We ran r2SCAN+rVV10 on the etch step *OH + *OH → *O + H2O(g) (H2O forming from OH and a neighbouring OH; once the site has reacted with 2 HCl) on bare monoclinic ZrO2(001) slab (periodic slab with a lateral area of 1.07 nm²) (remark: not checked against measurements; the initial surface may have a lower form; the product is barely a minimum; the surface is metastable, as it has a lower form) and found that its reverse activation energy relative to the adsorbed products is 0.01 eV.

When the reaction N-AlMe(OiPr)* + NH3 + NH3 → N-Al(NH2)(OiPr)* + CH4 + NH3 (co-reactant's ligand exchange; following N-H* + AlMe2(OiPr) → N-AlMe(OiPr)* + CH4; the grafted Al is bonded to one N and one NH2 of the surface) on AlN(10-10) with adsorbed NH2 (one per top Al) and H (one per top N) (0.93 nm² slab cell) is calculated with rev-vdW-DF2//r2SCAN+rVV10 (remark: r2SCAN+rVV10 missed its lab check on barriers; a higher saddle may lie on the way; the saddle covers only a later part of the step; the saddle covers only part of the step), the reverse activation energy from the adsorbed products is 2.31 eV.

We ran rev-vdW-DF2//r2SCAN+rVV10 on the etch step (*O)2Si(OH)2 + H2O(g) → (*O)Si(OH)3 + *OH (H2O breaking the Si-O back bond, with a neighbouring group of the surface as the proton's relay; once the site has reacted with 1 H2O) on amorphous SiO2 terminated with free OH groups at 1.4 per nm² (Si site with initial Si-O bond lengths of 1.61, 1.63, 1.63 and 1.64 Å, cleavage of the 1.63 Å bond, 1.45 nm² surface cell) (remark: r2SCAN+rVV10 missed its lab check on barriers; a higher saddle may lie on the way; one patch of a glass that a learned potential made; one site of one small amorphous model; other bonds change too; the saddle covers only a later part of the step; the saddle covers only part of the step; the surface is metastable, as it has a lower form) and found that its reverse energy barrier ΔE‡ relative to an intermediate is 1.08 eV.

When an Si2=N• dangling bond near the Si3N4/Si(001) interface (1.6 Å into the amorphous Si3N4 from interface 1, total charge 0, reaction: N-H → bare N + H in a nearby bond) is calculated with HSE06 hybrid DFT (remark: one path at one site in one model; the bonds that change differ from those named; the products have a lower arrangement; not checked against measurements), the reverse energy barrier is 0.59 eV and the energy change of the reaction (products minus reactants) is 1.82 eV.

When a Si₂Ge≡Ge• centre near the SiO2/relaxed Si0.75Ge0.25(001) interface (0.9 Å into the Si0.75Ge0.25 from interface 1, total charge 0, reaction: Ge• + HF → Ge-F + H) is calculated with r2SCAN+rVV10 (remark: one path at one site in one model; the released atom ends up bonded, not free; the products have a lower arrangement; not checked against measurements), the reverse energy barrier is 0.85 eV and the energy change of the reaction (products minus reactants) is 0.40 eV.

When the reaction Zr(NMe2)4 → Zr(NMe2)3* + NMe2* (dissociative adsorption) on clean anatase TiO2(101) (periodic cell with a 1.16 nm² cross section) is calculated with RPBE//r2SCAN+rVV10 (remark: r2SCAN+rVV10 missed its lab check on barriers; a higher saddle may lie on the way; crowded by its periodic images; the saddle covers only a later part of the step; the saddle covers only part of the step), the activation energy of the backward reaction is 0.03 eV.

When the etch step *Hf + *OH + HF(g) + NH3(g) → *Hf-F + H2O(g) + NH3(g) (HF turning OH into H2O, with NH3 as the proton's relay) on hydroxylated monoclinic HfO2(001), with 7.6 bridging OH per nm² (1.06 nm² cell) is calculated with ωB97M-V//r2SCAN+rVV10 (remark: not checked against measurements; a barrierless path may exist; a higher saddle may lie on the way; the product is barely a minimum; the saddle covers only a later part of the step; the saddle covers only part of the step), the reverse activation energy from the adsorbed products is 0.04 eV.

We ran r2SCAN meta-GGA on an O vacancy near the interface of Si4O5N2 on Si(001) (1.3 Å into the Si from interface 2, total charge +1, reaction: Si-H-Si → Si-Si + H on a nearby anion) (remark: one path at one site in one model; the products have a lower arrangement; not checked against measurements) and found that its reverse energy barrier is 0.71 eV and its energy change of the reaction (products minus reactants) is 0.69 eV.

We ran HSE06-D3(BJ)//r2SCAN+rVV10 on the reaction OH* + H* → H2O(g) (recombinative desorption) at an adatom and the nearest rest atom (N-H and Ga-OH) on 2×2-reconstructed GaN(0001) with N adatoms and H termination outside the reaction site (1.05 nm² slab cell) (remark: r2SCAN+rVV10 missed its lab check on barriers; other bonds change too; the saddle may be that of another motion) and found that its reverse activation energy from the adsorbed products is 2.66 eV and its maximum uphill energy along the full pathway through desorption, from any state to any later one is 3.57 eV.

We ran rev-vdW-DF2//r2SCAN+rVV10 on the etch step (*Ge)(*GeH)2Ge(OH) + H2O(g) + NH3(g) → (*GeH)2Ge(OH)2 + *GeH + NH3(g) (H2O breaking the Ge-Ge back bond, with NH3 as the proton's relay) on Ge(110) with a single hydrogen atom chemisorbed on each first-layer germanium atom (periodic slab with a lateral area of 1.36 nm²) (remark: r2SCAN+rVV10 missed its lab check on barriers; a higher saddle may lie on the way; the saddle covers only a later part of the step; the saddle covers only part of the step) and found that its reverse activation energy relative to the adsorbed products is 0.76 eV.

We ran r2SCAN+rVV10 on the reaction RuCp2 → Ru(C5H5)* + C5H5* (dissociative adsorption) on clean Ta(110) (1.23 nm² slab cell) (remark: this method missed its lab check on barriers; a higher saddle may lie on the way; the saddle covers only a later part of the step; the saddle covers only part of the step) and found that its barrier for the reverse reaction is 1.60 eV.

When the reaction O-H* + O-Ge(OH)3* → (O)2Ge(OH)2* + H2O (condensation; following O-H* + GeCl4 → O-GeCl3* + HCl and then O-GeCl3* + H2O → O-GeCl2(OH)* + HCl and then O-GeCl2(OH)* + H2O → O-GeCl(OH)2* + HCl and then O-GeCl(OH)2* + H2O → O-Ge(OH)3* + HCl; the grafted Ge is bonded to one O and two OH of the surface) on hydroxylated α-Al2O3(0001), with 15.3 bridging OH per nm² (1.37 nm² cell) is calculated with rev-vdW-DF2//r2SCAN+rVV10 (remark: not checked against measurements), the reverse activation energy relative to the adsorbed products is 0.49 eV.

When the reaction Si-H* + MnCp2 → Si-Mn(C5H5)* + CpH (ligand exchange on a hydrogen-ended surface) on Si(100)-(2×1), with one H on each dimer atom (1.18 nm² cell) is calculated with RPBE//r2SCAN+rVV10 (remark: not checked against measurements; a higher saddle may lie on the way; a spin crossing wasn't calculated; its electronic state is in doubt; the path was followed in a higher electronic state; the saddle covers only a later part of the step; the saddle covers only part of the step), the reverse activation energy from the adsorbed products is 1.12 eV.

When the etch step (*N)2(*NH)SiCl + HF(g) + HF(g) → (*N)(*NH)SiClF + *NH + HF(g) (HF breaking the Si-N back bond (to *N), with a second HF as the proton's relay) on β-Si3N4(0001) with 6.0 Cl and 6.0 NH per nm² (1.50 nm² cell) is calculated with RPBE//r2SCAN+rVV10 (remark: r2SCAN+rVV10 missed its lab check on barriers; a higher saddle may lie on the way; the saddle covers only a later part of the step; the saddle covers only part of the step), the reverse activation energy relative to the adsorbed products is 2.01 eV.

When the reaction SiH4(g) → SiH3* + H* (dissociative adsorption; SiH3 goes to the In atom and H to the N atom) at two top atoms that face each other across a trough (bare In and bare N) on clean (10-10) face of InN (1.61 nm² slab cell) is calculated with RPBE//r2SCAN+rVV10 (remark: r2SCAN+rVV10 missed its lab check on barriers; a lower path may exist; other bonds change too; the product isn't quite the equation's), the barrier for the reverse reaction is 0.99 eV.

When an N vacancy near the SiO2/Al0.25Ga0.75N interface, polar faces of Al0.25Ga0.75N (5.9 Å into the Al0.25Ga0.75N from interface 2, the N face, (000-1), of Al0.25Ga0.75N against SiO2, total charge +2, reaction: H in the N vacancy → the vacancy + H on a nearby anion) is calculated with r2SCAN meta-GGA (remark: one path at one site in one model; the products have a lower arrangement; not checked against measurements), the reverse energy barrier is 0.70 eV and the energy change of the reaction (products minus reactants) is 1.66 eV.